Computed values

| crystal | symmetry | system | theory | remark | result |
|---|---|---|---|---|---|
| GeO2 | - | argon interstitial migration, α-quartz, charge state 0 | RPA+ on r2SCAN's orbitals | this method missed its lab check | Em along [0 0 1] 0.25 eV |
| BaAu3Ge | No. 129 | neutral gold monovacancy, site 4e at 0 0 0.5, Au-rich | r2SCAN meta-GGA | - | formation enthalpy 0.23 eV |
| Mg0.364Pb0.636S | No. 225 | random-alloy phase | HSE06 hybrid DFT | - | calculated band gap Eg 1.82 eV |
| Mg3In(0001) | No. 194 | top layer Mg3In, then Mg3In | r2SCAN meta-GGA | - | outward relaxation of surface Mg atoms relative to the slab center -0.03 Å; outward relaxation of surface In atoms relative to the slab center -0.08 Å |
| bixbyite Y2O3 | - | hydrogen–hydrogen defect pair (H_{i}–H_{i}) | PBE0 | - | ε(2+/0) − Ev 3.54 eV; ε(0/2−) − Ev 4.24 eV |
| 1T-HfSe2 | No. 164 | selenium self-interstitial, in the growth that favours it most | r2SCAN+rVV10 with HSE06 band edges | - | ΔEf(q = +2) with the Fermi energy at the VBM 1.87 eV; ΔEf(q = +1) with the Fermi energy at the VBM 1.97 eV; ΔEf(q = 0) with the Fermi energy at the VBM 1.84 eV |
| C16H12N2O8 | No. 2 | hydrogen monovacancy, site 2i at 0.24 0.62 0.99 | r2SCAN+rVV10 with HSE06 band edges | - | ZPL for capture of a valence-band hole (initial charge state 0) 2.10 eV; E_rel (h⁺ capture at q = 0) 1.48 eV; average phonon energy ⟨ħω⟩ for hole trapping at a defect of charge 0 87 meV; classical activation energy for non-radiative capture of a hole by the defect with charge 0 0.07 eV |
| Ni2Si0.5Ge0.5O4 | No. 227 | random-alloy phase | r2SCAN+U | - | enthalpy of mixing 1.7 meV atom⁻¹; alloy interaction parameter 0.047 eV per shared site; net spin magnetization 0.00 μB/atom; density 5.69 g/cc; volume in excess of the Vegard's law prediction 0.0 % |